Relaxed structures from a DFT study of interstitial O near the interface of SiO2 on 4H-SiC(11-20)

They can include metastable forms and reference structures, such as a clean host or a free molecule. Learned potentials proposed many of the starting structures, and made any amorphous part.

A periodic cell (C80H4O58Si106), relaxed in r2SCAN:
248
Lattice="10.6618 0 0 0 10.0772 0 0.455 0.5969 26.1351" pbc="T T T"
C 8.102 2.124 0.515
Si 2.803 0.171 0.619
C 2.827 2.092 0.577
C 6.416 9.531 0.61
Si 8.117 0.223 0.708
Si 4.571 5.202 0.711
C 4.551 7.092 0.653
C 10.049 7.234 0.734
Si 6.342 7.635 0.656
Si 1.022 2.647 0.763
Si 6.329 2.736 0.76
C 0.933 4.543 0.772
C 6.337 4.608 0.805
Si 9.92 5.364 0.775
C 1.085 9.527 0.754
Si 1.174 7.682 0.882
Si 9.02 2.74 2.129
Si 0.124 0.184 2.22
Si 5.447 0.162 2.158
Si 3.698 2.681 2.179
C 3.684 4.565 2.233
C 7.269 7.119 2.215
Si 3.718 7.725 2.244
Si 9.046 7.782 2.227
C 3.673 9.629 2.193
C 9.012 9.67 2.224
C 5.462 2.05 2.251
C 0.12 2.068 2.257
C 9.026 4.632 2.259
Si 1.911 5.175 2.281
Si 7.248 5.235 2.298
C 1.982 7.045 2.366
Si 2.8 0.178 3.746
C 2.794 2.071 3.737
C 8.134 2.099 3.716
C 6.356 9.627 3.722
Si 8.127 0.205 3.755
Si 1.012 2.691 3.79
Si 6.351 2.693 3.777
C 1.016 4.573 3.812
C 6.348 4.583 3.805
Si 4.577 5.21 3.775
Si 9.909 5.223 3.799
C 4.61 7.11 3.77
C 9.914 7.125 3.777
Si 1.035 7.73 3.818
Si 6.378 7.743 3.757
C 1.026 9.62 3.762
Si 0.133 0.178 5.307
Si 5.464 0.177 5.284
C 0.129 2.069 5.324
C 5.464 2.069 5.311
Si 3.684 2.692 5.291
Si 9.017 2.703 5.289
C 3.686 4.583 5.312
C 9.018 4.59 5.325
Si 1.912 5.212 5.333
Si 7.241 5.218 5.328
C 1.921 7.109 5.343
C 7.252 7.114 5.302
Si 3.699 7.734 5.304
Si 9.023 7.744 5.31
C 3.688 9.623 5.293
C 9.013 9.635 5.298
Si 2.799 0.176 6.84
Si 8.128 0.181 6.841
C 2.796 2.071 6.838
C 8.127 2.075 6.837
Si 4.577 5.214 6.849
C 4.584 7.109 6.838
C 9.914 7.115 6.848
Si 6.359 7.736 6.834
C 6.351 9.625 6.833
Si 1.018 2.695 6.863
Si 6.349 2.694 6.85
C 1.022 4.583 6.867
C 6.352 4.584 6.859
Si 9.909 5.218 6.857
Si 1.028 7.736 6.864
C 1.021 9.625 6.851
C 5.46 2.07 8.39
C 10.791 2.073 8.409
Si 3.681 2.692 8.384
Si 9.014 2.697 8.387
C 3.687 4.58 8.387
C 9.019 4.586 8.39
Si 1.913 5.215 8.4
Si 7.243 5.216 8.389
C 1.919 7.111 8.395
C 7.25 7.111 8.367
Si 3.694 7.733 8.373
Si 9.025 7.737 8.382
C 3.685 9.622 8.385
C 9.015 9.626 8.383
Si 5.462 10.253 8.383
Si 10.793 10.256 8.394
C 2.789 2.065 9.925
C 8.125 2.071 9.931
Si 6.346 2.689 9.932
C 1.025 4.584 9.94
C 6.355 4.579 9.928
Si 4.58 5.21 9.92
Si 9.913 5.215 9.922
C 4.59 7.106 9.896
C 9.924 7.111 9.915
Si 1.032 7.737 9.928
Si 6.366 7.737 9.898
C 1.016 9.629 9.938
C 6.347 9.626 9.93
Si 2.794 10.25 9.932
Si 8.127 10.253 9.927
Si 1.015 2.697 9.956
Si 7.256 5.222 11.448
C 7.285 7.106 11.404
Si 3.703 7.726 11.425
C 5.449 2.066 11.476
C 10.786 2.088 11.525
Si 3.674 2.679 11.463
Si 9.007 2.692 11.476
C 3.686 4.563 11.454
C 9.026 4.581 11.457
Si 1.92 5.218 11.473
C 1.931 7.113 11.457
Si 9.052 7.742 11.452
C 3.68 9.616 11.478
C 9.013 9.63 11.467
Si 5.449 10.248 11.486
Si 10.792 10.267 11.487
C 4.646 7.045 12.887
Si 6.402 7.713 12.919
C 8.079 2.046 13.014
C 2.778 2.052 12.996
Si 6.341 2.729 12.994
C 1.061 4.626 13.041
C 6.367 4.596 13.004
Si 4.579 5.181 12.977
Si 9.936 5.232 12.971
C 9.96 7.117 12.991
Si 1.065 7.764 13.001
C 1.016 9.638 13.026
C 6.319 9.587 13.008
Si 2.801 10.237 13.044
Si 8.083 10.223 13.011
Si 1.031 2.726 13.083
C 7.314 7.123 14.399
Si 3.824 7.623 14.4
Si 3.562 2.699 14.539
Si 8.974 2.711 14.475
C 9.033 4.587 14.498
Si 7.314 5.298 14.461
C 2.031 7.228 14.525
Si 9.025 7.707 14.511
C 3.748 9.475 14.539
C 8.995 9.561 14.487
Si 10.704 10.224 14.531
C 10.731 2.041 14.599
C 3.658 4.603 14.571
Si 1.935 5.367 14.573
C 5.426 2.394 14.666
Si 5.548 9.865 14.711
O 5.881 1.241 15.279
H 8.494 9.916 15.397
O 5.8 3.371 15.601
O 4.663 7.023 15.723
H 2.913 2.19 15.767
O 0.945 5.066 15.823
O 9.685 6.925 15.849
Si 10.002 5.317 15.931
O 6.432 5.487 15.942
O 6.194 9.009 15.91
O 3.088 9.424 15.859
O 0.581 9.493 15.888
O 8.493 2.324 16.007
O 0.373 2.442 15.999
Si 4.919 4.735 15.95
Si 6.335 7.368 16.011
Si 1.772 8.4 15.982
Si 9.728 2.803 16.966
O 9.612 4.425 17.239
O 4.317 4.773 17.436
O 1.621 7.583 17.358
O 6.974 7.272 17.53
O 9.762 2.063 18.365
Si 7.168 8.063 18.927
Si 4.539 4.338 18.974
Si 1.709 7.796 18.958
O 8.602 8.838 18.961
O 5.857 9.005 19.094
O 3.933 2.879 19.225
O 3.277 8.089 19.205
O 6.11 4.328 19.328
O 0.609 8.916 19.363
O 3.81 10.48 19.608
Si 4.425 9.028 19.831
Si 9.331 2.107 19.919
O 3.78 5.368 19.937
O 1.405 6.474 19.853
Si 9.806 9.191 20.004
O 7.78 2.479 20.098
Si 3.316 1.775 20.21
O 1.713 1.962 20.244
O 7.194 7.121 20.234
O 9.645 0.643 20.476
Si 6.883 3.708 20.613
O 10.178 3.185 20.767
Si 2.472 5.711 20.817
Si 1.013 2.957 21.312
O 7.742 4.866 21.322
O 1.773 4.381 21.391
O 9.698 8.38 21.391
O 4.611 8.627 21.387
Si 7.176 6.34 21.64
O 5.829 3.242 21.722
O 3.722 1.838 21.772
O 3.01 6.62 22.051
O 5.656 6.341 22.215
Si 4.414 7.37 22.388
Si 5.007 2.228 22.649
O 1.036 2.286 22.796
O 8.122 6.972 22.791
Si 8.98 8.341 22.83
O 5.889 0.931 22.979
O 7.973 9.564 23.136
Si 7.181 0.662 23.915
O 8.073 2.023 23.921
O 4.414 7.926 23.902
O 4.545 2.928 24.02
O 10.043 3.764 24.038
O 10.141 8.293 23.963
Si 0.863 3.13 24.162
O 2.223 4.027 24.339
O 7.593 4.561 24.429
Si 8.643 3.301 24.736
Si 3.643 3.678 25.112
Si 3.964 8.367 25.375
Si 10.306 8.991 25.403
O 6.47 10.478 25.378
O 4.316 5.109 25.525
Si 7.771 5.802 25.493
O 7.451 7.427 25.464
O 0.972 9.966 25.526
O 3.872 10.005 25.48
O 9.151 10.123 25.523
O 0.76 2.458 25.637
H 6.012 2.89 25.734
O 9.381 5.658 25.67
O 2.476 7.755 25.699
H 1.916 5.536 26.037

A periodic cell (C80H4O58Si106), relaxed in r2SCAN:
248
Lattice="10.6618 0 0 0 10.0772 0 0.455 0.5969 26.1351" pbc="T T T"
C 8.104 2.127 0.515
Si 2.804 0.174 0.625
C 2.82 2.095 0.588
C 6.419 9.534 0.605
Si 8.121 0.225 0.704
Si 4.572 5.203 0.716
C 4.555 7.093 0.659
C 10.054 7.234 0.731
Si 6.346 7.638 0.657
Si 1.017 2.646 0.763
Si 6.33 2.737 0.761
C 0.933 4.543 0.772
C 6.337 4.61 0.809
Si 9.922 5.365 0.777
C 1.088 9.526 0.753
Si 1.179 7.682 0.881
Si 9.022 2.74 2.129
Si 0.127 0.181 2.22
Si 5.45 0.161 2.156
C 5.463 2.048 2.249
Si 3.699 2.68 2.184
C 3.687 4.563 2.237
C 7.274 7.118 2.215
Si 3.722 7.723 2.249
Si 9.05 7.781 2.226
C 3.677 9.628 2.195
C 9.015 9.668 2.22
C 0.12 2.065 2.256
C 9.03 4.631 2.26
Si 1.914 5.172 2.283
Si 7.251 5.234 2.301
C 1.985 7.043 2.365
Si 2.805 0.174 3.748
C 2.798 2.066 3.739
C 8.137 2.095 3.711
C 6.361 9.622 3.718
Si 8.132 0.201 3.752
Si 1.016 2.687 3.789
Si 6.355 2.689 3.774
C 1.021 4.568 3.813
C 6.353 4.579 3.806
Si 4.582 5.206 3.78
Si 9.914 5.22 3.799
C 4.616 7.106 3.773
C 9.92 7.121 3.776
Si 1.04 7.726 3.819
Si 6.384 7.739 3.76
C 1.032 9.616 3.759
Si 0.14 0.171 5.305
Si 5.47 0.169 5.281
C 0.135 2.062 5.32
C 5.469 2.062 5.304
Si 3.691 2.686 5.293
Si 9.024 2.696 5.282
C 3.693 4.576 5.317
C 9.025 4.583 5.323
Si 1.919 5.206 5.336
Si 7.248 5.211 5.329
C 1.927 7.101 5.344
C 7.259 7.107 5.305
Si 3.705 7.727 5.309
Si 9.03 7.737 5.311
C 3.694 9.616 5.291
C 9.02 9.627 5.292
Si 2.807 0.166 6.838
Si 8.136 0.171 6.834
C 2.804 2.061 6.838
C 8.136 2.065 6.824
Si 6.358 2.685 6.84
C 4.591 7.099 6.844
C 9.921 7.105 6.848
Si 6.366 7.727 6.842
C 1.028 9.615 6.847
C 6.359 9.614 6.828
Si 1.027 2.685 6.859
C 1.031 4.574 6.869
C 6.36 4.574 6.859
Si 4.586 5.204 6.856
Si 9.918 5.209 6.855
Si 1.036 7.726 6.867
C 5.469 2.055 8.372
C 10.803 2.062 8.402
Si 3.693 2.679 8.383
Si 9.026 2.685 8.37
C 3.698 4.569 8.397
C 9.03 4.574 8.385
Si 1.923 5.203 8.405
Si 7.253 5.205 8.39
C 1.926 7.099 8.4
C 7.256 7.099 8.38
Si 3.702 7.72 8.382
Si 9.032 7.725 8.384
C 3.693 9.609 8.379
C 9.023 9.613 8.373
Si 5.47 10.237 8.378
Si 10.801 10.244 8.389
C 2.807 2.051 9.925
C 8.136 2.056 9.901
Si 1.037 2.683 9.946
Si 6.356 2.676 9.901
C 1.039 4.571 9.946
C 6.366 4.566 9.926
Si 4.589 5.195 9.939
Si 9.925 5.204 9.917
C 4.594 7.09 9.911
C 9.928 7.096 9.918
Si 1.038 7.723 9.935
Si 6.372 7.718 9.921
C 1.023 9.613 9.931
C 6.354 9.606 9.921
Si 2.803 10.234 9.925
Si 8.133 10.235 9.913
C 5.457 2.048 11.431
Si 9.046 2.68 11.424
C 9.043 4.568 11.447
Si 3.707 7.703 11.445
C 9.017 9.605 11.447
C 10.808 2.07 11.501
Si 3.685 2.67 11.47
C 3.697 4.549 11.486
Si 1.93 5.2 11.49
Si 7.262 5.196 11.456
C 1.93 7.095 11.47
C 7.28 7.088 11.454
Si 9.053 7.721 11.459
C 3.682 9.597 11.465
Si 5.459 10.223 11.481
Si 10.793 10.245 11.475
C 8.139 2.026 12.919
Si 6.422 2.662 12.882
C 4.647 7.015 12.92
C 2.769 2.035 12.987
C 6.371 4.524 13.006
Si 4.595 5.137 13.034
Si 9.943 5.218 12.972
C 9.951 7.099 13.009
Si 1.071 7.742 13.02
Si 6.379 7.732 12.975
C 1.005 9.617 13.019
C 6.299 9.608 13.029
Si 2.784 10.227 13.01
Si 8.071 10.195 12.976
Si 1.01 2.709 13.077
C 1.078 4.612 13.068
O 5.886 1.874 14.239
Si 8.939 2.709 14.416
Si 3.866 7.687 14.415
C 9.021 4.586 14.473
Si 7.258 5.235 14.505
C 7.244 7.099 14.526
C 2.071 7.217 14.55
Si 9.002 7.67 14.533
C 3.738 9.526 14.487
C 8.973 9.527 14.462
Si 10.675 10.194 14.515
C 10.666 2.01 14.59
Si 3.268 2.674 14.638
Si 1.962 5.349 14.626
C 3.705 4.526 14.657
Si 5.425 10.33 14.732
H 8.477 9.908 15.362
C 4.668 1.853 15.585
H 2.179 2.537 15.615
O 6.395 4.791 15.828
O 0.932 5.04 15.849
O 4.764 7.256 15.755
O 3.025 9.517 15.795
O 8.346 2.332 15.923
Si 9.983 5.288 15.922
O 9.686 6.9 15.86
O 6.253 9.449 15.866
O 0.531 9.46 15.881
O 10.879 2.392 16.013
Si 6.305 7.814 15.986
Si 1.772 8.422 15.971
Si 4.861 4.392 16.141
O 5.059 2.721 16.501
Si 9.556 2.784 16.936
O 9.524 4.406 17.216
O 6.937 7.441 17.443
O 1.653 7.617 17.358
O 4.335 4.97 17.545
O 9.542 2.046 18.337
Si 7.161 8.113 18.916
Si 1.717 7.845 18.954
O 8.596 8.88 18.964
Si 4.531 4.437 19.06
O 5.861 9.054 19.135
O 3.275 8.172 19.212
O 3.873 2.995 19.278
O 0.604 8.96 19.341
O 6.105 4.345 19.386
O 3.848 0.492 19.59
Si 4.417 9.103 19.85
Si 9.269 2.121 19.925
O 1.414 6.532 19.863
O 3.805 5.464 20.044
Si 9.811 9.227 20
Si 3.302 1.835 20.224
O 1.696 1.99 20.244
O 7.728 2.463 20.216
O 7.198 7.093 20.16
O 9.657 0.675 20.482
O 10.16 3.225 20.695
Si 6.856 3.726 20.684
Si 2.451 5.774 20.863
Si 0.98 3.001 21.288
O 1.737 4.428 21.385
O 7.73 4.89 21.36
O 9.713 8.406 21.381
O 4.569 8.699 21.409
Si 7.161 6.376 21.609
O 3.701 1.854 21.789
O 5.78 3.303 21.786
O 2.969 6.687 22.104
O 5.637 6.406 22.169
Si 4.395 7.424 22.394
Si 4.984 2.235 22.675
O 0.998 2.327 22.771
O 8.101 7.022 22.754
Si 8.985 8.371 22.817
O 5.892 0.947 22.968
O 7.989 9.601 23.12
Si 7.182 0.681 23.909
O 8.071 2.043 23.919
O 4.442 7.95 23.916
O 10.038 3.789 24.046
O 10.137 8.298 23.958
O 4.526 2.893 24.062
Si 0.856 3.148 24.156
O 2.224 4.034 24.334
O 7.589 4.575 24.43
Si 8.64 3.317 24.741
Si 3.632 3.68 25.13
Si 3.973 8.376 25.386
Si 10.308 8.993 25.4
O 6.476 10.482 25.37
O 4.315 5.109 25.53
Si 7.768 5.808 25.5
O 7.45 7.432 25.462
O 0.976 9.966 25.523
O 3.878 10.013 25.487
O 9.156 10.128 25.519
O 0.762 2.463 25.626
H 6.016 2.895 25.733
O 9.378 5.664 25.675
O 2.484 7.759 25.698
H 1.916 5.538 26.038

A periodic cell (C80H4O58Si106, charge -1, net moment 1 μB), relaxed in r2SCAN:
248
Lattice="10.6618 0 0 0 10.0772 0 0.455 0.5969 26.1351" pbc="T T T"
C 8.099 2.125 0.512
Si 2.798 0.171 0.627
C 2.818 2.093 0.586
C 6.412 9.534 0.609
Si 8.116 0.222 0.71
Si 4.568 5.202 0.718
C 4.546 7.09 0.658
C 10.045 7.236 0.734
Si 6.336 7.64 0.666
C 1.08 9.527 0.749
Si 1.017 2.65 0.772
Si 6.325 2.735 0.766
C 0.93 4.546 0.769
C 6.334 4.608 0.808
Si 9.917 5.366 0.779
Si 1.17 7.683 0.889
Si 9.02 2.741 2.131
Si 0.126 0.184 2.22
Si 5.444 0.155 2.16
Si 3.694 2.682 2.187
C 3.682 4.565 2.234
C 7.265 7.12 2.217
Si 9.04 7.784 2.234
C 3.671 9.628 2.192
C 9.011 9.671 2.222
C 5.459 2.047 2.251
C 0.117 2.067 2.256
C 9.025 4.632 2.258
Si 1.909 5.174 2.285
Si 7.246 5.237 2.303
Si 3.719 7.728 2.254
C 1.978 7.046 2.37
Si 2.799 0.179 3.745
C 2.795 2.07 3.737
C 8.134 2.098 3.707
C 6.353 9.628 3.723
Si 8.122 0.205 3.76
Si 1.014 2.691 3.789
Si 6.351 2.694 3.778
C 1.016 4.571 3.81
C 6.348 4.584 3.803
Si 4.576 5.212 3.78
Si 9.91 5.225 3.8
C 4.605 7.111 3.777
C 9.908 7.125 3.777
Si 1.028 7.733 3.828
Si 6.373 7.747 3.762
C 1.025 9.62 3.757
Si 0.132 0.17 5.307
Si 5.467 0.179 5.287
C 0.131 2.065 5.317
C 5.465 2.07 5.305
Si 3.688 2.692 5.289
Si 9.018 2.704 5.281
C 3.688 4.582 5.313
C 9.018 4.59 5.32
Si 1.913 5.215 5.334
Si 7.241 5.218 5.327
C 1.918 7.107 5.346
C 7.246 7.117 5.31
Si 3.694 7.734 5.313
Si 9.021 7.747 5.314
C 3.687 9.623 5.293
C 9.011 9.634 5.296
Si 2.797 0.174 6.843
Si 8.125 0.182 6.835
C 2.8 2.068 6.83
C 8.13 2.075 6.821
Si 6.354 2.696 6.839
C 4.578 7.108 6.844
Si 6.351 7.74 6.849
C 1.02 9.623 6.85
C 6.349 9.626 6.837
Si 1.023 2.694 6.856
C 1.024 4.582 6.864
C 6.354 4.585 6.854
Si 4.579 5.215 6.853
Si 9.912 5.219 6.851
C 9.906 7.115 6.853
Si 1.022 7.737 6.864
C 5.465 2.069 8.377
C 10.795 2.07 8.395
Si 3.686 2.691 8.373
Si 9.021 2.697 8.362
C 3.691 4.579 8.389
C 9.023 4.586 8.38
Si 1.917 5.21 8.398
Si 7.244 5.222 8.382
C 1.911 7.107 8.401
C 7.242 7.115 8.385
Si 3.691 7.732 8.38
Si 9.018 7.738 8.387
C 3.682 9.618 8.386
C 9.011 9.625 8.382
Si 5.457 10.248 8.388
Si 10.793 10.255 8.39
C 2.804 2.057 9.909
C 8.13 2.07 9.895
Si 1.035 2.69 9.931
Si 6.354 2.698 9.909
C 1.031 4.578 9.936
C 6.361 4.589 9.914
Si 4.582 5.206 9.924
Si 9.921 5.219 9.909
C 4.578 7.1 9.913
C 9.912 7.11 9.921
Si 1.023 7.731 9.935
Si 6.351 7.748 9.916
C 1.01 9.62 9.937
C 6.336 9.632 9.947
Si 2.79 10.242 9.925
Si 8.119 10.252 9.92
Si 3.673 2.675 11.449
Si 9.048 2.696 11.409
C 9.036 4.587 11.433
Si 7.264 5.251 11.423
Si 3.689 7.705 11.443
C 5.452 2.072 11.463
C 10.804 2.072 11.484
C 3.686 4.554 11.469
Si 1.918 5.203 11.48
C 1.912 7.096 11.47
C 7.262 7.143 11.454
Si 9.038 7.745 11.46
C 3.67 9.597 11.48
C 8.993 9.624 11.465
Si 10.776 10.25 11.476
Si 5.434 10.257 11.502
C 2.746 2.01 12.937
C 8.155 2.048 12.905
Si 6.464 2.77 12.852
C 6.39 4.614 12.935
C 4.624 7.019 12.921
Si 4.591 5.134 13.01
Si 9.93 5.214 12.963
C 9.924 7.098 13.012
Si 1.045 7.725 13.017
Si 6.356 7.74 12.995
C 0.981 9.602 13.025
Si 2.756 10.203 13.018
Si 8.061 10.232 12.995
Si 1.008 2.7 13.057
C 1.063 4.598 13.05
C 6.262 9.665 13.096
O 6.109 2.427 14.397
Si 8.948 2.703 14.421
Si 3.815 7.614 14.424
C 9.01 4.579 14.471
Si 7.245 5.229 14.484
C 7.228 7.093 14.536
Si 8.984 7.671 14.539
C 3.667 9.446 14.529
C 8.951 9.534 14.478
Si 10.666 10.187 14.521
C 10.689 2.006 14.586
Si 3.379 2.581 14.552
C 3.702 4.461 14.623
Si 1.956 5.289 14.604
C 2.028 7.162 14.55
Si 5.363 10.121 14.781
C 5.038 1.889 15.136
H 8.464 9.909 15.386
H 2.455 2.204 15.631
O 6.378 4.815 15.816
O 0.924 5.006 15.834
O 4.717 7.159 15.756
O 8.411 2.3 15.945
Si 9.978 5.276 15.913
O 9.677 6.89 15.862
O 0.509 9.422 15.881
O 2.999 9.419 15.857
O 0.285 2.391 16.005
Si 6.262 7.679 16.022
Si 1.72 8.349 15.981
O 6.168 9.319 15.964
Si 4.88 4.253 16.102
O 5.034 2.597 16.379
Si 9.626 2.769 16.934
O 9.549 4.39 17.218
O 1.585 7.545 17.371
O 4.328 4.827 17.506
O 6.905 7.309 17.477
O 9.619 2.033 18.341
Si 7.132 8.032 18.924
Si 4.522 4.378 19.037
Si 1.675 7.796 18.959
O 8.563 8.81 18.959
O 5.83 8.975 19.116
O 3.231 8.138 19.203
O 3.881 2.941 19.321
O 0.567 8.915 19.344
O 6.096 4.33 19.384
O 3.851 10.519 19.614
Si 4.395 9.04 19.845
Si 9.277 2.091 19.913
O 1.386 6.492 19.887
O 3.781 5.435 19.987
Si 9.771 9.179 19.997
O 7.734 2.453 20.17
O 7.176 7.051 20.198
Si 3.3 1.779 20.25
O 1.692 1.923 20.266
O 9.609 0.629 20.465
O 10.16 3.173 20.723
Si 6.85 3.696 20.669
Si 2.449 5.723 20.848
Si 0.983 2.946 21.304
O 1.753 4.369 21.369
O 7.721 4.848 21.376
O 9.682 8.369 21.384
O 4.56 8.626 21.398
Si 7.151 6.33 21.642
O 3.69 1.802 21.817
O 5.77 3.252 21.758
O 2.971 6.619 22.1
O 5.628 6.35 22.205
Si 4.383 7.371 22.408
Si 4.981 2.208 22.682
O 0.999 2.294 22.793
O 8.091 6.991 22.777
Si 8.97 8.346 22.83
O 5.894 0.926 22.973
O 7.98 9.582 23.12
Si 7.187 0.671 23.917
O 8.07 2.038 23.912
O 4.414 7.93 23.915
O 10.037 3.778 24.042
O 10.128 8.289 23.962
O 4.531 2.895 24.055
Si 0.854 3.137 24.167
O 2.224 4.022 24.327
O 7.59 4.572 24.429
Si 8.637 3.31 24.744
Si 3.633 3.675 25.132
Si 3.961 8.37 25.391
Si 10.299 8.99 25.406
O 6.473 10.483 25.371
O 4.314 5.107 25.526
Si 7.765 5.806 25.504
O 7.444 7.43 25.466
O 0.966 9.964 25.516
O 3.869 10.008 25.482
O 9.143 10.125 25.515
O 0.758 2.463 25.637
H 6.013 2.898 25.734
O 9.377 5.663 25.671
O 2.471 7.756 25.702
H 1.913 5.54 26.035

A periodic cell (C80H4O58Si106, charge +2), relaxed in r2SCAN:
248
Lattice="10.6618 0 0 0 10.0772 0 0.455 0.5969 26.1351" pbc="T T T"
C 8.102 2.128 0.508
Si 2.8 0.178 0.617
C 2.82 2.098 0.582
C 4.55 7.096 0.65
Si 6.341 7.641 0.647
C 6.414 9.536 0.599
Si 8.116 0.228 0.696
Si 4.569 5.205 0.702
C 10.048 7.238 0.728
Si 1.016 2.652 0.758
Si 6.328 2.74 0.752
C 0.933 4.548 0.766
C 6.335 4.612 0.799
Si 9.921 5.369 0.764
C 1.084 9.531 0.751
Si 1.172 7.687 0.878
Si 5.447 0.168 2.148
Si 9.021 2.746 2.118
Si 0.124 0.189 2.214
C 5.462 2.055 2.248
Si 3.698 2.687 2.175
C 3.685 4.57 2.23
C 7.268 7.125 2.211
Si 3.718 7.73 2.239
Si 9.045 7.788 2.217
C 3.674 9.634 2.193
C 9.012 9.675 2.218
C 0.119 2.073 2.257
C 9.027 4.637 2.253
Si 1.912 5.18 2.272
Si 7.249 5.241 2.287
C 1.982 7.05 2.364
Si 2.803 0.184 3.741
Si 8.129 0.212 3.744
C 2.798 2.076 3.743
C 8.137 2.104 3.712
Si 6.38 7.749 3.749
C 6.359 9.632 3.72
Si 1.016 2.697 3.783
Si 6.355 2.699 3.765
C 1.019 4.578 3.81
C 6.351 4.588 3.8
Si 4.58 5.216 3.766
Si 9.912 5.23 3.785
C 4.612 7.116 3.771
C 9.916 7.131 3.774
Si 1.037 7.736 3.81
C 1.029 9.626 3.761
Si 0.139 0.184 5.298
Si 5.469 0.182 5.274
C 0.136 2.074 5.326
C 5.469 2.074 5.308
Si 3.691 2.698 5.287
Si 9.024 2.709 5.273
C 3.691 4.588 5.314
C 9.023 4.596 5.32
Si 1.917 5.219 5.322
Si 7.247 5.224 5.311
C 1.925 7.114 5.344
C 7.256 7.12 5.304
Si 3.702 7.74 5.298
Si 9.027 7.75 5.299
C 3.693 9.629 5.298
C 9.019 9.64 5.296
Si 2.806 0.182 6.836
Si 8.136 0.187 6.828
C 8.137 2.081 6.832
Si 6.359 2.701 6.829
Si 4.584 5.219 6.838
Si 9.918 5.225 6.839
C 4.589 7.115 6.845
C 9.919 7.121 6.848
Si 6.364 7.743 6.828
C 6.359 9.63 6.837
C 2.806 2.076 6.853
Si 1.029 2.701 6.854
C 1.029 4.589 6.868
C 6.358 4.59 6.852
Si 1.034 7.742 6.855
C 1.029 9.63 6.854
C 5.47 2.073 8.382
C 10.807 2.079 8.416
Si 3.693 2.697 8.388
Si 9.031 2.704 8.362
C 3.695 4.585 8.393
C 9.029 4.592 8.383
Si 1.922 5.221 8.388
Si 7.254 5.224 8.362
C 1.927 7.116 8.402
C 7.256 7.119 8.379
Si 3.7 7.739 8.368
Si 9.033 7.743 8.37
C 3.695 9.629 8.399
C 9.026 9.631 8.383
Si 5.471 10.258 8.372
Si 10.805 10.262 8.384
C 8.144 2.076 9.918
Si 1.039 2.704 9.948
Si 6.365 2.7 9.885
C 1.038 4.59 9.943
C 6.364 4.589 9.91
Si 4.586 5.213 9.911
Si 9.929 5.222 9.897
C 4.595 7.113 9.915
C 9.932 7.115 9.919
Si 1.04 7.742 9.92
Si 6.372 7.745 9.899
C 1.029 9.632 9.945
C 6.359 9.63 9.941
Si 2.804 10.257 9.934
Si 8.143 10.258 9.91
C 2.809 2.07 9.967
Si 9.054 2.7 11.429
C 9.042 4.587 11.439
Si 7.279 5.242 11.398
C 7.294 7.124 11.437
Si 3.701 7.734 11.423
Si 9.066 7.748 11.443
C 5.46 2.065 11.453
C 10.824 2.09 11.535
Si 3.683 2.687 11.508
C 3.686 4.564 11.47
Si 1.918 5.22 11.47
C 1.932 7.118 11.475
C 3.689 9.63 11.512
C 9.033 9.631 11.464
Si 5.46 10.248 11.472
Si 10.814 10.271 11.478
Si 6.46 2.771 12.797
C 6.39 4.6 12.929
C 4.657 7.035 12.905
C 8.114 2.038 12.956
Si 4.592 5.166 12.961
Si 9.927 5.231 12.957
C 9.949 7.116 13.007
Si 6.403 7.698 12.953
Si 1.057 7.775 12.998
C 1.024 9.648 13.04
C 6.343 9.602 13.038
Si 8.122 10.214 12.989
C 2.832 2.081 13.142
Si 1.018 2.722 13.113
C 1.054 4.626 13.052
Si 2.807 10.249 13.076
O 5.662 2.519 14.277
Si 8.943 2.721 14.434
Si 3.798 7.605 14.365
C 9.013 4.589 14.474
Si 7.264 5.208 14.459
C 7.26 7.067 14.517
Si 9.023 7.673 14.533
C 8.988 9.532 14.495
Si 10.696 10.212 14.535
C 10.661 2.023 14.614
C 3.653 4.679 14.609
Si 1.872 5.394 14.576
C 2.023 7.238 14.55
C 3.761 9.43 14.579
Si 5.543 9.896 14.678
Si 3.208 2.889 14.797
C 5.303 1.62 15.098
H 8.511 9.916 15.406
H 2.086 2.797 15.72
O 4.308 1.967 15.823
O 6.294 4.805 15.755
O 0.903 5.055 15.832
O 4.775 6.94 15.793
O 8.315 2.343 15.925
Si 9.955 5.292 15.941
O 9.674 6.91 15.87
O 3.136 9.374 15.9
O 0.61 9.519 15.895
O 10.849 2.396 16.037
Si 4.734 5.191 15.999
Si 1.765 8.398 16.02
O 6.197 9.192 15.983
Si 6.416 7.591 16.065
Si 9.523 2.782 16.968
O 9.49 4.408 17.222
O 1.612 7.551 17.363
O 4.276 4.817 17.462
O 6.972 7.198 17.512
O 9.51 2.022 18.342
O 8.567 8.784 18.948
Si 4.513 4.347 19.018
Si 1.676 7.787 18.979
Si 7.151 7.995 18.971
O 5.819 8.906 19.038
O 3.858 2.909 19.224
O 3.231 8.137 19.188
O 6.092 4.295 19.323
O 0.556 8.896 19.328
O 3.901 10.511 19.587
Si 4.411 9.022 19.834
Si 9.244 2.072 19.944
O 1.392 6.467 19.867
O 3.781 5.412 19.952
Si 9.768 9.157 20.008
Si 3.302 1.761 20.217
O 1.693 1.897 20.234
O 7.702 2.426 20.198
O 7.172 7.044 20.243
O 9.603 0.608 20.458
O 10.164 3.152 20.702
Si 6.825 3.69 20.656
Si 2.454 5.698 20.84
Si 0.988 2.917 21.288
O 1.767 4.338 21.34
O 7.711 4.829 21.355
O 9.667 8.342 21.383
O 4.601 8.596 21.373
O 5.715 3.279 21.722
Si 7.155 6.303 21.687
O 3.687 1.802 21.781
O 2.983 6.608 22.072
O 5.631 6.324 22.234
Si 4.392 7.357 22.405
Si 4.967 2.212 22.663
O 1.002 2.28 22.78
O 8.108 6.961 22.805
Si 8.967 8.333 22.84
O 5.896 0.94 22.95
O 7.964 9.562 23.121
Si 7.178 0.667 23.905
O 8.07 2.027 23.908
O 4.406 7.941 23.9
O 4.522 2.892 24.042
O 10.036 3.771 24.026
O 10.141 8.295 23.955
Si 0.852 3.129 24.153
O 2.218 4.02 24.32
O 7.587 4.566 24.422
Si 8.639 3.306 24.727
Si 3.629 3.678 25.116
Si 3.96 8.376 25.378
Si 10.307 8.996 25.396
O 6.467 10.482 25.366
O 4.311 5.108 25.519
Si 7.769 5.805 25.488
O 7.451 7.431 25.458
O 0.972 9.972 25.523
O 3.872 10.014 25.481
O 9.149 10.127 25.512
O 0.754 2.463 25.632
H 6.008 2.89 25.73
O 9.379 5.66 25.663
O 2.475 7.759 25.698
H 1.916 5.54 26.03
